{"formula": "AlBN2", "sg": "Cm", "case": "+1.5% biaxial strain in the (001) plane", "xc": "HSE06", "theoretical smallest valence-to-conduction band gap at the same k-point [eV]": 4.784}
{"formula": "CdSnS2", "sg": "P63mc", "xc": "r2SCAN+rVV10", "electron band mass [m₀]": 0.34}
{"formula": "SrO2", "sg": "Immm", "xc": "AFQMC", "crystal binding energy relative to isolated atoms [eV atom⁻¹]": 4.478}
{"formula": "SnSi9", "sg": "I-4", "xc": "PBEsol", "cell volume per atom [Å3/atom]": 21.2}